formula  case  theory  smallest-magnitude principal value of the ¹³C hyperfine tensor [MHz]  intermediate-magnitude principal value of the ¹³C hyperfine tensor [MHz]  principal ¹³C hyperfine coupling constant of largest magnitude [MHz]  core contribution to A_iso(¹³C) [MHz]
diamond (C)  nearest-neighbor As_C–Be_C pair, charge 0, spin 1/2, about C3v symmetry, nucleus: C with 4 C at 1.53 to 1.54 Å, 6.2 Å from the atom with the most spin, mean of 3 alike  HSE  3.83  3.88  6.57  -0.77